{"formula": "BaIrCu", "sg": "C2/m", "case": "(100) surface, 15.9 Å film", "xc": "r²SCAN", "WF [eV]": 2.46}
{"formula": "Ba₄LaO₅(100) slab", "sg": "I4", "case": "slab thickness = 8.5 Å", "xc": "r²SCAN", "WF [eV]": 2.43}
{"formula": "Ta₃NbC₂N₂(112̄0) slab", "sg": "P6̄m2", "case": "slab thickness = 4.5 Å", "xc": "HSE03", "WF [eV]": 4.07}
{"formula": "AuAg₃(010) slab", "sg": "C2/m", "case": "slab thickness = 5.7 Å", "xc": "GGA-PBEsol", "WF [eV]": 4.41}
{"formula": "TiRu₂Ge", "case": "(110)-oriented slab, approx. thickness 8 Å, Si instead of the outermost Ge", "xc": "HSE", "WF [eV]": 4.28}
{"formula": "CaIrSn3", "sg": "I4mm", "case": "(100) surface, 9.5 Å film", "xc": "WC", "WF [eV]": 4.04}
{"formula": "BaCaSb(100) slab", "sg": "P4/nmm", "case": "slab thickness = 9.9 Å", "xc": "r2SCAN+D3(BJ)+SOC", "WF [eV]": 2.72}
{"formula": "NbMo₆(101̄0) slab", "sg": "R3̄", "case": "slab thickness = 3.4 Å", "xc": "GGA-PBEsol", "WF [eV]": 4.48}